LiBiTe2 in #166, temperature: 300, bands: hse06, carriers: holes, doping: 19; strained cells' levels (r²SCAN, without spin-orbit coupling); holes' deformation potential 1.6 eV